Computed values

With LDA, we obtain for wurtzite AlN with 8.33% Ca and 8.33% Hf on the cation sublattice (σ = 0, Al40Ca4Hf4N48 SQS (one configuration), lowest path found for P reversal of 48 f.u., no constraint on the path) (remark: not checked against measurements) a transition-state energy for polarization switching, relative to the initial polar state of 72.4 meV per formula unit. Calculations on the gas-phase dissociative ionization e⁻ + FeCp(SiH3)(CO) → FeCp(CO)⁺ + SiH3 + 2 e⁻ with PBE0-D3(BJ)//ωB97X-D3(BJ) (remark: not checked against measurements; a ground state's spin is unsure) yield an Eth (thermochemical, 0 K) of 8.96 eV. Calculations on monoclinic Au2Ni4Si7 (No. 12) (r²SCAN geometry, b < c < a setting) with r2SCAN + Boltzmann transport with a constant mean free path (remark: this method missed its lab check; so anisotropic that a polycrystal's value can lie far from the mean) yield a direction-averaged initial slope dρ_H/dB of the ordinary Hall resistivity at 295 K (negative if electron-like) of 7.87 ×10⁻¹⁰ m³/C. Calculations on gaseous CH2C(O)OH with ωB97M-V//ωB97X-D3(BJ) (remark: not checked against measurements) yield an adiabatic ionization energy (rearranged cation) of 8.15 eV. With HISS, we obtain for interstitial H near the interface of monoclinic HfO2(001) on amorphous SiO2 (0.6 Å into the monoclinic HfO2 from interface 2, bonded to 1 O at charge +2, bonded to 1 Hf + 1 Si at charge -1) (remark: one site in one model; a lower state of another sort isn't counted; the H stays a proton, with its electrons on the stack's own atoms; its depth differs with its charge; the same calculation in HSE06 missed its lab check) a disproportionation energy U_eff for 2 D^q → D^(q+1) + D^(q−1), q = +1 of 5.67 eV and a disproportionation energy U_eff for 2 D^q → D^(q+1) + D^(q−1), q = 0 of -1.90 eV. Calculations on the reaction MoO2Cl2 → MoOCl2* + O* at a full inhibitor layer of HCOOH (bound by HCOOH → CHO2* + ½ H2; 7.2 per nm²) on bare Mo(110) (1.54 nm² cell) with optB88-vdW//r2SCAN+rVV10 (remark: not checked against measurements; from a constrained structure, not a true saddle) yield a transition-state energy relative to the separated reactants of -0.25 eV and a change in transition-state energy on inhibition, inhibited minus uninhibited, most favourable site on each surface of 4.38 eV. With PBE0-D3(BJ)/SMD//B3LYP-D4, we obtain for the aqueous cleavage of the Ge-Si bond of Ge(GeH3)(SiH3)(OH)-SiH3 (a cluster model of SiGe) by HF (3 further explicit waters, etchant at 1 mol/L, direct path with no adduct) (remark: this method missed its lab check) a complexation free energy at 25 °C (reactant complex minus separated reactants) of 12.8 kJ mol⁻¹, a Gibbs energy of activation Δ‡G with respect to the separate reactants (Ge-F forms as Ge-Si breaks, transfer of 2 H, T = 25 °C) of 152.6 kJ mol⁻¹ and a ΔG of the product complex vs. separated reactants (25 °C) of 8.5 kJ mol⁻¹. Calculations on a pseudomorphic Pd overlayer on V(100) with RPBE (remark: the same calculation in r2SCAN+rVV10 missed its lab check on wetting; the slab's magnetism may be an artefact) yield a per-atom atomization energy of the first adsorbed monolayer, to free atoms and the bare substrate of 4.30 eV and an energy of the substrate-capped first monolayer relative to the uncapped overlayer, per film atom of 1.04 eV. Calculations on the reaction O-H* + HfCl4 → O-HfCl3* + HCl at a full inhibitor layer of ethanol (bound by EtOH + OH* → C2H5O* + H2O; 4.5 per nm²), less one molecule per cell, on hydroxylated m-ZrO2(-111) with 4.5 bridging OH/nm² (1.33 nm² surface unit cell, gas-phase pressure of 10 Pa) with transition-state theory on r2SCAN+rVV10 (remark: not checked against measurements; from a constrained structure, not a true saddle; the true top may be higher; with estimated vibrations) yield an Arrhenius activation energy referenced to the adsorbed state at 250 °C of 0.82 eV, a lg(A/s⁻¹) for the forward reaction of the adsorbed reactant, T = 250 °C of 13.1, a decadic logarithm of the rate coefficient in s⁻¹ for reaction out of the adsorbed state at 250 °C of 5.2 and a decadic logarithm of the reaction probability per incident molecule at 250 °C of 0.0. Calculations on a pseudomorphic Re overlayer on Ag(111) with RPBE (remark: the same calculation in r2SCAN+rVV10 missed its lab check on wetting) yield a ΔE per atom for adding monolayer 1 from unstrained bulk metal (< 0 for wetting) of 2.48 eV, an energy cost per atom of growing monolayer 2 from strain-free bulk metal of -0.74 eV, an energy cost per atom of growing monolayer 3 from strain-free bulk metal of 0.57 eV, a first-monolayer wetting energy per unit area relative to the bulk metal (negative = wetting) of 5.17 J/m², a per-atom atomization energy of the first adsorbed monolayer, to free atoms and the bare substrate of 4.57 eV and an energy of the substrate-capped first monolayer relative to the uncapped overlayer, per film atom of -0.52 eV. With r2SCAN+rVV10//rev-vdW-DF2, we obtain for the elementary step SiHOCH(CH2N(CH3)2)(CH3)* → dmap* + SiH* on NiSi(111) with Ni/Si termination (dmap: 1-dimethylamino-2-propoxide) (remark: the same calculation in rev-vdW-DF2 missed its lab check; the surface itself rearranges; the saddle has no imaginary mode on a rigid slab; the barrier may be too low, as DFT didn't follow the whole path) an activation barrier relative to the adsorbed reactant of 0.01 eV. With HSE06, we obtain for V_O near the Al2O3/Si(001) interface (depth 6.7 Å in a-Al2O3 from interface 1, top Si(001) face/Al2O3, site bound to 3 Al) (remark: one site in one model; includes a wider rearrangement of the stack; not converged with the cell's size; a lower structure may be missing; this method missed its lab check) a disproportionation energy U_eff for 2 D^q → D^(q+1) + D^(q−1), q = +1 of -0.11 eV. With LDA, we obtain for anatase TiO2 with 7 Sn for Ti in 8 formula units (one quasi-random cell, stress-free, space group P-42m, the ideal anatase cell's axes a ≤ b, single domain at 0 K and fixed strain) (remark: the same calculation in r2SCAN+rVV10 missed its lab check) a dielectric constant along b between fields of ±1 MV/cm of 12.0, an electric-field-induced polarisation in the b direction under 1 MV/cm of 0.97 μC cm⁻² and an energy storage density at 1 MV/cm along b of 0.48 J/cm³. With r2SCAN, we obtain for F on O's site next to interstitial H in α-Al2O3 (R-3c) (in its lowest form at each charge) (remark: the pair may not be bound; not checked against measurements) a lowest principal value of the defect elastic dipole, q = +2, Fermi energy at the valence-band maximum (expansion positive) of 2.3 eV, a middle eigenvalue of the elastic dipole tensor, charge state +2, EF at the valence band maximum (positive for lattice expansion) of 3.7 eV and a maximum eigenvalue of the elastic dipole tensor Pij for q = +2 and EF = E_VBM (positive = expansive) of 26.3 eV. With r2SCAN, we obtain for orthorhombic CaInRh (No. 62) (crystal structure from r2SCAN, cell edges b, a, c in order of increasing length) a mean Fermi velocity vF of 5.87 ×10⁵ m/s. With HISS, we obtain for missing O atom near the interface of amorphous Al2O3 with amorphous InGaZnO4 (site in the amorphous Al2O3 film, 1.4 Å off interface 2, CN = 3 (Al)) (remark: one site in one model; one charge is only metastable; a nearby site is lower; a lower state of another sort isn't counted; not converged with the cell's size; a lower structure may be missing; the same calculation in HSE06 missed its lab check) a thermodynamic transition level ε(+2/+1) relative to the valence band maximum of amorphous InGaZnO4 of 5.13 eV and a thermodynamic transition level ε(+2/0) relative to the valence band maximum of amorphous InGaZnO4 of 4.22 eV.